Simulation summary

monoclinic C18H6S3 (P2_1) by r2SCAN+rVV10 => calculated least direct gap 2.66 eV
orthorhombic C11H12Au2Cl8N2 (Ima2) by r2SCAN+rVV10 => calculated least direct gap 1.87 eV, calculated band gap with spin-orbit coupling 1.82 eV
monoclinic As1 La1 O3 (P2_1/m) by DFT-HSE06 => calculated least direct gap 3.98 eV, calculated band gap with spin-orbit coupling 3.98 eV
monoclinic C4H10ClNO3 (P2_1) by r2SCAN+rVV10 => calculated least direct gap 5.56 eV
MnSi3P3 (P21) by DFT-HSE06 => calculated least direct gap 0.82 eV
Ag2(NH3)4SO4 (P-421c) by DFT-HSE06 => calculated least direct gap 4.24 eV, calculated band gap with spin-orbit coupling 4.23 eV
KPN2 (I-42d) by DFT-HSE06 => calculated least direct gap 5.27 eV, calculated band gap with spin-orbit coupling 5.26 eV
tetragonal K2 O4 Rb1 V1 (I-42m) by DFT-HSE06 => calculated least direct gap 5.55 eV, calculated band gap with spin-orbit coupling 5.44 eV